Simulation summary

Compound; System; Theory; Pb IAO atomic charge [e]; IAO charge on the benzene-1,2-diolate ligand [e]; IAO partial charge of the OH ligand [e]; IAO charge on the most positive H [e]
[Pb(C6H4O2)(OH)]⁻ in aqueous solution; "distorted trigonal pyramidal, singlet, ligand bound by 2 phenolic O; ligand, in any protonation state: catecholate"; ωB97M-V/SMD//B3LYP-D4 with no outer waters; 1.16; -1.47; -0.69; 0.357